compound  space group  theory  result
UPdSb2  P4/nmm  DFT (r2SCAN)  Fermi-level density of states g(EF) in the presence of SOC 0.41 per eV per atom
LiTl2RhCl6  P-3m1  r2SCAN+SOC  hole-band spin splitting 0.00 meV; spin-splitting coefficient αVB 0.00 eV Å; CB spin splitting 0.00 meV; spin-splitting coefficient αCB 0.00 eV Å